Computed values

transition-state theory on PBEsol with r²SCAN+rVV10's prefactor gives a single adatom of Bi at a step of type A (square microfacet) on Ag(111) (remark: the same calculation in r2SCAN+rVV10 missed its lab check on barriers) an edge-diffusion jump rate per path along the base of the step at 25 °C of 1.7e+06 s⁻¹, an edge-diffusion jump rate per path along the base of the step at 100 °C of 2.8e+07 s⁻¹, an edge-diffusion jump rate per path along the base of the step at 250 °C of 6.5e+08 s⁻¹ and an edge-diffusion jump rate per path along the base of the step at 400 °C of 3.7e+09 s⁻¹.

rev-vdW-DF2 predicts that a 2-atom Re cluster on monolayer MoTe2 (unreacted with the surface) (remark: the same calculation in r2SCAN+rVV10 missed its lab check; rests on an intact structure that is metastable against reacting with the surface) has a relative energy of the upright or heaped isomer with respect to the flat-lying isomer of -0.50 eV.

r²SCAN+rVV10//rev-vdW-DF2 predicts that the reaction Co(tmeda)Cl2(g) + chd(g) → Co(s) + tmeda(g) + C6H6(g) + 2 HCl(g) (chd: 1,3-cyclohexadiene, tmeda: tetramethylethylenediamine) (remark: this method missed its lab check, putting depositions too far uphill) has a ΔE_el for the reaction of 1.35 eV, a ΔG_rxn (200 °C, each gas at 1 bar) of -0.17 eV, a ΔG_rxn (300 °C, each gas at 1 bar) of -0.42 eV and a ΔG_rxn (400 °C, each gas at 1 bar) of -0.68 eV.

TASK on r²SCAN+rVV10 geometries gives a parallel-plate capacitor of wurtzite-type Al0.67Sc0.33N(0001) with both Pt(111) plates grounded (8 cation planes thick, ordered alloy with zigzag chains of the rarer cation, fcc Pt strained to fit the film, single domain, with 1/3 O added for each outermost cation at its top interface) (remark: not checked against measurements; an interface reacted) a ferroelectric modulation of the two-interface mean electron barrier (P↑ minus P↓) of -0.61 eV.

HSE gives In-site vanadium in bixbyite In2O3 [Ia-3, No. 206] (charge 0, spin 1, on the In site with 6 O at a mean 2.19 Å, about C2 symmetry, nucleus: In with 6 O at 2.16 to 2.21 Å, 3.34 Å from the atom with the most spin, mean of 2 alike) (remark: the isotropic part lacks core polarization) an A_iso(¹¹⁵In) of 52.8 MHz and an axial hyperfine parameter b for indium-115 (with A∥ = a + 2b) of 0.88 MHz.

r²SCAN ΔSCF predicts that an O atom (bonded to 2 Hf at 2.05 to 2.14 Å and 1 Ti at 2.06 Å; 2.8 Å from the defect's centre; 2.1 Å into the amorphous HfO2 from the electrode's outer plane) at an N vacancy (in the electrode's outer plane against the amorphous HfO2) in a stack of amorphous layers of HfO2 and SiO2 between TiN(001) contacts with 1.7 × 10¹⁴ cm⁻² of additional oxygen (remark: atoms' shifts narrowly missed their lab check; one small model of the interface; the stack has a lower, rebuilt form; the shift's zero is unsure by a few tenths of an eV) has a ΔE_B(O 1s) relative to the mean E_B 3 to 5.5 Å from the metal in amorphous HfO2 without the defect of -0.71 eV.

r²SCAN with half a core hole predicts that an O atom (neighbours Ga at 1.82 Å (which has 4 O), Ga at 1.94 Å (5 O), In at 2.05 Å (5 O)) in non-crystalline In–Ga–Zn oxide with [In]:[Ga]:[Zn] = 1:2:1 (pristine, quenched model 7, 1 eV broadening, energies calibrated against the measured ZnO peak) (remark: such values missed their lab check; a learned potential made the glass) has an onset energy of the oxygen K-edge NEXAFS spectrum at the 0.25 Mb level of 532.38 eV, an intensity-weighted mean energy of the O K-edge absorption (528–548 eV) of 539.24 eV, an O K-edge XAS peak position (1st of 3 peaks) of 535.1 eV, an energy of the 2nd of 3 peaks in the O K-edge XANES of 538.3 eV and an O K-edge absorption peak energy (3rd of 3 peaks) of 542.4 eV.

HSE06 on r²SCAN geometries gives an O atom (bonded to 2 Ga and 1 Zn; 3.33 Å from the defect) at an O vacancy (charge 0; the missing O was bonded to 2 Ga and 1 Zn; nearest metals Ga at 1.5 Å, Zn at 1.8 Å, In at 2.5 Å, Ga at 3.0 Å and Zn at 3.2 Å) in amorphous In-Ga-Zn oxide (In:Ga:Zn = 2:3:1) (remark: such values missed their lab check; a learned potential made the glass) a ¹⁷O quadrupolar coupling constant C_Q of 5.84 MHz.

LC-ωPBE-D3(BJ)/SMD//B3LYP-D4 gives Si-H scission by NH2O⁻ (aq., SiH(GeH3)2-H cluster for SiGe) (explicit solvation by 3 further H2O, 1 mol dm⁻³ etchant, associative mechanism as an alternative to the lowest route found) (remark: this method missed its lab check; rough, as a constrained structure stands in for a saddle) an effective activation Gibbs energy at 25 °C (maximum rise above the lowest preceding minimum, reactants included) of 92.4 kJ mol⁻¹.

r²SCAN gives interstitial Be in W [Pm-3n] (remark: not checked against measurements) a heat of solution of Be from bulk beryllium of 3.68 eV.

rev-vdW-DF2 gives Hf(NH3)Cl4(ads) → HfCl4(ads) + NH3(ads) on mixed-terminated (Hf/N) HfN(100) (remark: this method puts whole depositions too far uphill) a reaction energy for separately adsorbed reactants and products of 0.10 eV.

RPBE//r²SCAN+rVV10 predicts that the reaction Sb(CH3)3(g) → Sb(CH3)2* + CH3* (dissociative adsorption; Sb(CH3)2 goes to the P atom and CH3 to the In atom) at two bonded surface atoms (bare In and bare P) on clean InP(110) (1.47 nm² cell) (remark: r2SCAN+rVV10 missed its lab check on barriers; a higher saddle may lie on the way) has a barrier height ΔE‡ referenced to the adsorbed reactant state of 1.84 eV, a relative energy of the TS (separated reactants = 0) of 1.63 eV and a ΔE‡_rev of 1.75 eV.